Computed values

beta-Si₃N₄ (P6₃/m), phosphorus incorporated on the silicon sublattice paired with phosphorus incorporated on the silicon sublattice, defect charge 0, Cs point symmetry by PBEsol at r2SCAN's lattice → bond length P-N (the shortest at the defect) 1.550 Å